With optB86b-vdW, we obtain for a Sn-on-Bi substitution in Au1 Bi1 O1 S1 in No. 67 (1 in 8) a N(E) within ~0.4 eV of E_F of 0.154 states/eV per atom.

With PBEsol+SOC, we obtain for Cd substituting for Co (14-fold site) in Co4N in Pm-3m (12.5% Cd) a N(E) within ~0.4 eV of E_F of 1.142 states/eV per atom, a net spin magnetisation per cell of 6.466 μ_B, a highest spin magnetic moment among all atomic sites of 1.716 μ_B and a largest single-atom μ_orb (magnitude) of 0.105 μ_B.

With r2SCAN, we obtain for Pd5 Zn6 in No. 12 a volume per atom of 14.7 Å^3/atom.

Calculations on a Ti-on-Bi substitution (site 1 of 2) in Bi3 Se4 in No. 166 (1 in 12) with HSE12s yield a net spin magnetisation per cell of 2.134 μ_B and a highest spin magnetic moment among all atomic sites of 1.653 μ_B.

With PBEsol, we obtain for a neutral Ga vacancy (site 1 of 4) in In3Ga4AlSb8 in Cm (48-atom cell, from the pure elements) a formation enthalpy of 2.09 eV.

With PET-OMAD-S (machine-learned potential), we obtain for Au1 Cu2 In1 Sn4 in No. 164 a lowest zone-center optical phonon frequency (negative if imaginary) of 47.34 cm⁻¹.

Calculations on the (001) face of Ir5 Mg1 Sc6 in No. 71 (20.6 Å film) with PBEsol yield a WF of 3.79 eV.

With mBEEF, we obtain for the (100) surface of BaMg2AuAg in I4mm (4.5 Å film) (remark: doubtful: it includes the strain energy of another functional's geometry) a surface energy per unit area of 0.66 J/m2.

Calculations on an Au-on-Hg substitution in Ag1 Al1 Hg2 Te4 in No. 121 (1 in 8) with r2SCAN yield a cell length a of 6.457 Å, a lattice parameter c of 12.54 Å, an average bond length at the dopant site (4 nearest neighbors) of 2.732 Å and a change in cell volume per atom of -1.159 %.

With BEEF-vdW, we obtain for a neutral Cu-on-Mg antisite in Cu4 Mg1 Pt1 in No. 216 (24-atom cell, from the pure elements) a formation enthalpy of 1.40 eV.

With r²SCAN+D4, we obtain for In2S2Se in R-3m a ΔH_f of -0.74 eV per atom.

Calculations on Ba4PBiO in I4mm with r2SCAN yield an orientationally averaged effective hole mass (harmonic average) of 0.321 m0.

With WC, we obtain for the (010) face of Fe1 Pd1 Sb4 in No. 14 (9.5 Å film) (remark: doubtful: the cells may differ in a second way, such as a distortion that only some of them made, so their differences needn't come from the stated change) a WF of 4.30 eV.

Calculations on a sheet of BiSbSeTe2 in R3m (1 layer) with rev-vdW-DF2 yield a ΔH_f of -0.14 eV per atom.

With PBEsol, we obtain for K1 O6 Ru1 Te1 in No. 149 (remark: not the ground state) a net spin moment of 0.30 μB per atom.

With r²SCAN+SOC, we obtain for an Ag-on-Mg substitution in Au3 La3 Mg2 Sn1 in No. 38 (1 in 8) (remark: doubtful: it includes the strain energy of another functional's geometry) a substitution energy of 0.47 eV.